| formula | space group | method | result | measured |
|---|---|---|---|---|
| HoPdSn | P-62m | DFT-r2SCAN | width of the hyperbolic frequency range 0.00 eV; mean imaginary part of the interband dielectric function from 800 to 2500 nm 23 | - |
| Rb₃PbPu₃S₈ | R-3m | r²SCAN+rVV10 | current spin polarization 100 % | - |
| BaAl4Te7 | Pc | DFT-HSE06 | computed bandgap energy 2.37 eV | - |
| Fr₄OsO₄ | I4/m | r²SCAN+rVV10 | hole effective mass in the ab plane 17 mₑ; hole effective mass along the c axis 22 mₑ | - |
| NH₄La(C₂O₄)₂ | P2₁/c | r²SCAN+rVV10 shifted to the HSE06 gap | RI at 589 nm (vibration direction 29° from a) 1.60; b-axis refractive index at 589 nm 1.68; refractive index (589 nm, 28° from c) 1.80 | - |
| ZrV₅P₃ | P2₁/m | DFT-r2SCAN | Zr 4d PDOS at E_F (states/eV/Zr atom) 0.47; V 3d PDOS at E_F (states/eV/V atom) 0.58; P 3p PDOS at E_F (states/eV/P atom) 0.065 | - |
| LaSbTe | Pnma | r²SCAN+rVV10 | solar absorptance of an opaque sample 54 %; visible light transmittance of a 10 nm film 49 %; width of the hyperbolic frequency range 0.00 eV; mean imaginary part of the interband dielectric function from 800 to 2500 nm 28 | - |
| KMnSbI₆ | P312 | r²SCAN with spin–orbit coupling | magnetocrystalline anisotropy K 0.020 MJ/m³; magnetocrystalline energy 0.047 meV per magnetic atom | - |
| CaSnRuO6 | P-31c | DFT-r2SCAN | O 2p orbital occupancy per atom 4.9; O 2p-band center vs. E_F (occupied states) -2.77 eV | - |
| Ca₄Pd₄As₃ | C2/c | DFT-r2SCAN | DOS at E_F 0.30 per eV per atom | - |
| MgIn₈Sn₂ | C2/m | DFT-r2SCAN | ρ × λ (worst axis) 27.5 ×10⁻¹⁶ Ω m² | - |
| Y₆Sb₂AsTe₃ | C2/m | r²SCAN+rVV10 | C_abs/V of a small sphere in water (400–700 nm) 11 μm²/μm³; C_abs/V of a small sphere in water (700–1350 nm) 16 μm²/μm³ | - |
| SrPb2(BO3)2 | P-3 | r²SCAN+rVV10 | conduction-band effective mass 1.20 mₑ | - |
| HoRuGe | Pnma | DFT-r2SCAN | size of the Ge NMR quadrupolar coupling C_Q 27.5 MHz; maximum germanium nuclear quadrupole resonance (NQR) frequency 4.58 MHz | - |
| Y₂SiP | Cmcm | DFT-r2SCAN | mean Y Bader volume 15.9 Å^3; mean Si Bader volume 27.1 Å^3; mean P Bader volume 31.2 Å^3 | - |
| CmH₂I | R-3m | r²SCAN+rVV10 | E_hull 0.0 meV per atom; cohesive energy of the solid 3.55 eV/atom; theoretical density 8.41 g/cm3; M_tot 0.00 μB per formula unit; formation enthalpy with spin-orbit coupling -0.966 eV/atom | - |
| Ag₃RhF₆ | P2₁/c | DFT-r2SCAN | elastic stiffness C44 10.5 GPa; elastic stiffness C55 11.2 GPa; elastic stiffness C66 8.9 GPa; elastic stiffness C15 3.7 GPa; elastic stiffness C25 2.5 GPa; elastic stiffness C35 12.4 GPa | - |
| lithium gadolinium tetraphosphate (LiGdP₄O₁₂) | C2/c | r²SCAN shifted to the HSE06 gap | photon energy hν at the 1 per micron onset of direct absorption 8.12 eV; computed E_onset − E_g 0.04 eV; photon energy hν at the 10 per micron onset of direct absorption 10.09 eV; α_dir(589 nm) 0.00 per μm; maximum theoretical PV efficiency for a 0.5-micrometer-thick absorber (direct absorption only) 0.0 % | - |
| Cs₂SeBr₂Cl₄ | I4/mmm | DFT-HSE06 | computed bandgap energy 2.72 eV | - |
| C₁₆H₁₂F₄N₂ | P2₁/c | r²SCAN+rVV10 | F 2p orbital occupancy per atom 5.3; occupied F 2p band center relative to the valence band maximum -5.67 eV | - |
| Ta₃V₈Sn | P3m1 | DFT-r2SCAN | zz component of the Sn electric-field-gradient tensor in its principal axis system 0.79 ×10²¹ V/m²; electric field gradient asymmetry η at the tin nucleus 0.00 | - |
| silver molybdate (Ag₂MoO₄) | Cm | DFT-r2SCAN | E_form -1.26 eV/atom | Ag2MoO4 (Fd-3m): formation enthalpy -206.6 kcal/mol (298 K) |
| MnPaO₅ | C2/c | DFT-r2SCAN | m(Mn) 2.28 μB | - |
| C₁₄H₁₄Cu₂I₂N₄ | C2/c | r²SCAN with spin–orbit coupling | spin-splitting energy ΔE (VB) 0.00 meV; valence-band spin-splitting coefficient α 0.00 eV Å; magnitude of the conduction-band spin splitting 0.00 meV; spin-splitting parameter α of the conduction band 0.00 eV Å | - |